(101) Ba₃Sr₄ surface (space group I4/mmm), slab thickness = 4.7 Å by r2SCAN+D4 → WF 2.46 eV
NpOI (space group P4/nmm), ultrathin sheet, number of layers: 2 by r2SCAN+D3(BJ) (remark: doubtful) → WF 3.84 eV
(010) La₂C₂O surface (space group C2/c), slab thickness = 4.3 Å by HSE12s (remark: doubtful) → WF 1.67 eV
Ti₂RuSi₂, (100) surface slab, thickness: approx. 9 Å, indexing: ordered cell by HISS → WF 4.43 eV
(110) trivanadium tetrasulfide surface (space group C2/m), slab thickness = 6.1 Å by DFT (LDA) (remark: not the ground state) → WF 5.12 eV
(100) BaAu₃Ge surface (space group I4mm), slab thickness = 9.5 Å by DFT (r2SCAN) → WF 3.63 eV
(110) Zr₂Ta₃C₅ surface (space group I4/mmm), slab thickness = 9.1 Å by optB86b-vdW → WF 3.70 eV
Co2PtNi4 (space group Imm2), (010) surface, 3.5 Å film by DFT (r2SCAN) → WF 4.87 eV
Zr₂NbSe₆, arsenic-for-selenium substitution (next to 1 Nb and 2 Zr) in a sheet, substitution level 1/18 by DFT-PBEsol → WF 5.18 eV
MnAu3, (0001) film, about 9 Å thick, with Pd for the outermost Au by hybrid DFT (HSE06) → WF 4.49 eV
(101) Ca₅Zn₄Ga surface (space group P4/mmm), slab thickness = 10.6 Å by SG4 → WF 3.01 eV
(100) CsCuCoS₂ surface (space group I4̄m2), slab thickness = 7.7 Å by DFT (r2SCAN) → WF 3.74 eV
(001) TiPd₂ surface (space group I4/mmm), slab thickness = 4.3 Å by BEEF-vdW → WF 5.02 eV
NiHfAs2 (space group P4/nmm), (100) surface, 5.7 Å film by DFT (r2SCAN) → WF 4.57 eV
(110) Nb₅Mo₃ surface (space group P4/mmm), slab thickness = 9.1 Å by r2SCAN+D3(BJ)-ATM → WF 4.49 eV
(110) SrAuAg surface (space group Pnma), slab thickness = 7.9 Å by HISS → WF 3.25 eV